First-principles data

β-Li3Sb, +2% (001) biaxial strain by DFT (r2SCAN) → crystal density 3.330 g cm⁻³, average nearest-neighbor distance 2.849 angstrom, minimum distance from Sb to its nearest neighbors 2.849 angstrom, longest Sb–X distance (X = first-shell neighbor) 2.849 angstrom, lattice strain Δd/d0 of the (001) planes -1.903 % [measured: unstrained Li3Sb (β, Fm-3m): density 3.29 g/cm³]
ZrIr2In (P4/mmm, no. 123) by DFT (r2SCAN) → crystal density 14.30 g cm⁻³, average nearest-neighbor distance 2.835 angstrom, lattice parameter a 4.325 angstrom, cell length c 3.665 angstrom, mean distance d_avg of the 12 nearest atoms from the In site 2.909 angstrom
CsSnCl3 (I4/mcm, no. 140) by hybrid DFT (HSE06) → crystal density 3.418 g cm⁻³, average nearest-neighbor distance 2.982 angstrom, lattice parameter a 7.853 angstrom, cell length c 11.28 angstrom, mean distance d_avg of the 2 nearest atoms from the Cl site 2.817 angstrom [measured: CsSnCl3 (monoclinic, P21/c): density 3.45 g/cm³ (single crystal, directly measured density)]
MgTiNi2 (Fm-3m, no. 225) by DFT (r2SCAN) → crystal density 5.913 g cm⁻³, average nearest-neighbor distance 2.586 angstrom, lattice parameter a 5.971 angstrom, mean distance d_avg of the 8 nearest atoms from the Ti site 2.586 angstrom
Ti3Au (P4/mmm, no. 123) by DFT (r2SCAN) → crystal density 8.309 g cm⁻³, average nearest-neighbor distance 2.855 angstrom, lattice parameter a 2.961 angstrom, cell length c 7.765 angstrom, mean distance d_avg of the 12 nearest atoms from the Au site 2.890 angstrom
TiRuAl2 (F-43m, no. 216), -1.2% (001) biaxial strain by DFT (r2SCAN) → crystal density 5.912 g cm⁻³, average nearest-neighbor distance 2.646 angstrom, minimum distance from Ti to its nearest neighbors 2.646 angstrom, longest Ti–X distance (X = first-shell neighbor) 2.646 angstrom, lattice strain Δd/d0 of the (001) planes 1.997 %
In2GaAsP2 (Cm, no. 8) by DFT (r2SCAN) → crystal density 5.281 g cm⁻³, average nearest-neighbor distance 2.499 angstrom, lattice parameter a 6.660 angstrom, unit-cell parameter b 5.059 angstrom, cell length c 8.145 angstrom, lattice parameter β (conventional cell) 91.50 degrees
Ag3Bi (Pmmn) by DFT (r2SCAN) → crystal density 10.71 g cm⁻³, average nearest-neighbor distance 2.930 angstrom, lattice parameter a 4.780 angstrom, unit-cell parameter b 6.042 angstrom, cell length c 5.719 angstrom, mean distance d_avg of the 12 nearest atoms from the Bi site 3.135 angstrom
Li2AlIrO4 (P2/m, no. 10) by hybrid DFT (HSE06) → crystal density 6.948 g cm⁻³, average nearest-neighbor distance 1.986 angstrom, lattice parameter a 5.020 angstrom, unit-cell parameter b 2.929 angstrom, cell length c 5.134 angstrom, lattice parameter β (conventional cell) 109.8 degrees
Ca2PbWO6 (C2/m, no. 12) by hybrid DFT (HSE06) → crystal density 6.593 g cm⁻³, average nearest-neighbor distance 2.050 angstrom, lattice parameter a 9.979 angstrom, unit-cell parameter b 5.844 angstrom, cell length c 5.750 angstrom, lattice parameter β (conventional cell) 121.6 degrees
V4CrMo3 (Fmmm, no. 69) by DFT (r2SCAN) → crystal density 8.136 g cm⁻³, average nearest-neighbor distance 2.584 angstrom, lattice parameter a 6.059 angstrom, unit-cell parameter b 8.374 angstrom, cell length c 8.747 angstrom, mean distance d_avg of the 8 nearest atoms from the Cr site 2.622 angstrom
Cs2HgSnSe4 (I-4, no. 82) by hybrid DFT (HSE06) → crystal density 5.032 g cm⁻³, average nearest-neighbor distance 2.841 angstrom, lattice parameter a 8.055 angstrom, cell length c 9.166 angstrom, mean distance d_avg of the 4 nearest atoms from the Sn site 2.544 angstrom